DFT results

Calculations on Co at the Σ11 (113) symmetric tilt boundary about [1-10] in fcc Rh (substituting for Rh, 2.78 solute atoms per nm²) with DFT-PBEsol yield a local magnetic moment on the Co solute of 1.67 μ_B. Calculations on Co substituting for Ru at the Σ3 (112)[1-10] symmetric tilt grain boundary in CsCl-type RuAl (1.15 solute atoms per nm²) with DFT-PBEsol (remark: the functionals differ on the solute's moment) yield a local magnetic moment on the Co solute of 0.81 μ_B. Calculations on Co at the (10-12)[1-210] symmetric tilt grain boundary in hcp Ru (substituting for Ru, 1.46 solute atoms per nm²) with DFT (LDA) (remark: the functionals differ on the solute's moment) yield a local magnetic moment on the Co solute of 0.00 μ_B. Calculations on Co substituting for Ni at the Σ3 (112)[1-10] symmetric tilt grain boundary in CsCl-type NiAl (4.98 solute atoms per nm²) with DFT (LDA) (remark: the solute's site lies off the boundary plane; the functionals differ on the solute's moment) yield a local magnetic moment on the Co solute of 0.00 μ_B. Calculations on Co at the Σ27 (115)[1-10] symmetric tilt grain boundary in fcc Cu (substituting for Cu, 3.01 solute atoms per nm²) with DFT-PBEsol (remark: may depend on the cell's size; the solute's site lies off the boundary plane) yield a local magnetic moment on the Co solute of 1.53 μ_B. Calculations on Co at the Σ9 (114)[1-10] symmetric tilt grain boundary in bcc W (substituting for W, 4.69 solute atoms per nm²) with DFT (LDA) (remark: the functionals differ on the solute's moment) yield a local magnetic moment on the Co solute of 0.00 μ_B.